perovskite potassium cobalt trifluoride (element: Co) was studied in r2SCAN+U+V (U and V by linear response), where its largest magnetic moment on any atom calculated with r2SCAN+U+V equals 2.65 Bohr magnetons.
Within r2SCAN+U+V (U and V by linear response), CoFeF6 [P2/m, #10] (element: Co) is found to have a largest magnetic moment on any atom calculated with r2SCAN+U+V of 4.07 Bohr magnetons.
CsVBr3 [P63/mmc, #194] (element: V) was studied in r2SCAN+U+V (U and V by linear response), where its largest magnetic moment on any atom calculated with r2SCAN+U+V equals 2.62 Bohr magnetons.
Within r2SCAN+U+V (U and V by linear response), Li3Fe2V3O8 [C2/m, #12] is found to have a largest magnetic moment on any atom calculated with r2SCAN+U+V of 3.52 Bohr magnetons.
Co2Mn3F10 [C2/m, #12] (element: Mn) was studied in r2SCAN+U+V (U and V by linear response), where its largest magnetic moment on any atom calculated with r2SCAN+U+V equals 4.29 Bohr magnetons.
Within r2SCAN+U+V (U and V by linear response), Ni2GaOF5 [I41md, #109] (element: Ni) is found to have a largest magnetic moment on any atom calculated with r2SCAN+U+V of 1.78 Bohr magnetons.
Mn2PN3 [Cmc21] (element: Mn) was studied in r2SCAN+U+V (U and V by linear response), where its largest magnetic moment on any atom calculated with r2SCAN+U+V equals 4.03 Bohr magnetons.
KMn2ScS4 [P-3m1, #164] (element: Mn) was studied in r2SCAN+U+V (U and V by linear response), where its largest magnetic moment on any atom calculated with r2SCAN+U+V equals 4.37 Bohr magnetons.
Within r2SCAN+U+V (U and V by linear response), lithium ferrophosphate [Pnma, #62] (element: Fe) is found to have a largest magnetic moment on any atom calculated with r2SCAN+U+V of 3.49 Bohr magnetons.
FeSnS3 [Cc, #9] (element: Fe) was studied in r2SCAN+U+V (U and V by linear response), where its largest magnetic moment on any atom calculated with r2SCAN+U+V equals 3.56 Bohr magnetons.
rubidium manganese tribromide [Pm-3m, #221] (element: Mn) was studied in r2SCAN+U+V (U and V by linear response), where its largest magnetic moment on any atom calculated with r2SCAN+U+V equals 4.59 Bohr magnetons.
Within r2SCAN+U+V (U and V by linear response), K2NiPdF6 [P4/mbm, #127] (element: Pd) is found to have a largest magnetic moment on any atom calculated with r2SCAN+U+V of 1.76 Bohr magnetons.